| Crystal | Space group | Theory | Result |
|---|---|---|---|
| ZrCu3Cs2F12 | P2_1/m | r²SCAN+U | zirconium electric field gradient (V_zz) 5.37 ×10²¹ V/m²; asymmetry parameter η of the Zr EFG tensor 0.07; Zr NQCC (absolute value) 22.9 MHz; maximum zirconium nuclear quadrupole resonance (NQR) frequency 6.85 MHz |
| ZnCu2Ni | Pmm2 | r2SCAN meta-GGA | shortest Ni–Zn distance 2.50 Å; Cu–Cu nearest-neighbor distance 2.51 Å; shortest Cu–Zn distance 2.51 Å |
| InPd4Mn | C2/m | r2SCAN meta-GGA | In NQCC (absolute value) 39.5 MHz; maximum indium nuclear quadrupole resonance (NQR) frequency 6.20 MHz |
| MoSn2Ba3O9 | C2/m | r²SCAN+U | bulk-to-shear modulus ratio 1.69; longitudinal sound velocity 6.45 km/s; transverse sound velocity 3.71 km/s; Debye velocity 4.12 km/s; characteristic Debye temperature Θ 508 K; glass limit of κ_lat 1.3 W/(m K) |
| Cs2Rb4Au2O | I4/mmm | HSE06 hybrid DFT | computed band gap E_g 0.0 eV |
| CdSO3-II | - | r2SCAN meta-GGA | cell volume per atom 15 Å³/atom |
| Ge2W9O27 | Cm | r²SCAN+U | electron occupation of the 2p subshell per oxygen atom 4.9; mean energy of the filled oxygen 2p states measured from the Fermi level -5.27 eV |
| C13H10BrN3O3 | P-1 | r²SCAN+rVV10 | hole mass m_h at 13 degrees from [110] 0.86 m0; m_h* along [1−10] 2.9 m0 |
| MgRb4H6 | P4/mnc | r2SCAN meta-GGA | rubidium electric field gradient (V_zz) -8.62 ×10²¹ V/m²; asymmetry parameter η of the Rb EFG tensor 0.17; Rb NQCC (absolute value) 27.8 MHz; maximum rubidium nuclear quadrupole resonance (NQR) frequency 14.0 MHz; magnesium electric field gradient (V_zz) -1.51 ×10²¹ V/m²; asymmetry parameter η of the Mg EFG tensor 0.00 |
| AlZnPd2La | I-4m2 | r2SCAN meta-GGA | plasma energy 5.32 eV; rms band velocity at the Fermi level 6.46 ×10⁵ m/s; electrical resistivity times electron MFP 11.6 ×10⁻¹⁶ Ω m²; ħω_p,min 3.72 eV; ħω_p (max) 5.96 eV; best-axis ρλ 9.34 ×10⁻¹⁶ Ω m² |
| Tl2CaF4 | I4/mmm | r2SCAN meta-GGA | cell volume per atom 19 Å³/atom |
| Ga2BaGe2O8 | C2/c | r2SCAN meta-GGA | average Bader volume of Ba 26.0 Å3; average Bader volume of Ga 9.2 Å3; average Bader volume of Ge 8.2 Å3; average Bader volume of O 18.0 Å3 |
| Ca6AsP2Cl3 | C2/m | r²SCAN+rVV10 | shortest Ca–P distance 2.81 Å; shortest Ca–As distance 2.86 Å; shortest Ca–Cl distance 3.02 Å |
| SbO5P | P2_12_12_1 | r²SCAN shifted to the HSE06 gap | direct absorption edge (α = 1 μm⁻¹) 5.26 eV; computed E_onset − E_g 0.61 eV; direct absorption edge (α = 10 μm⁻¹) 6.14 eV; direct absorption coefficient at 589 nm 0.00 per μm; ideal PCE at 0.5 μm absorber thickness (direct transitions only) 0.0 % |
| AlMgLaCa | F-43m | r2SCAN meta-GGA | cell volume per atom 29 Å³/atom |
| CaCu2In9 | I41/amd | r2SCAN meta-GGA | cell volume per atom 24 Å³/atom |